Computed values

At the r²SCAN+rVV10 on r²SCAN geometries level, the recoil ejection of F from the surface of (100) silicon substrate, originally bare with buckled dimers in a p(2×2) pattern, that has taken up 5.1 × 10¹⁴ HF/cm² (kick along the outward normal to the F atom, which has 1 F-Si bond to the surface and is outermost, 1.18 nm² cell at 0 K) (remark: the same calculation in r2SCAN missed its lab check on differences between elements' cohesive energies) shows a single-point removal energy of neutral F with no geometry optimization of 6.27 eV.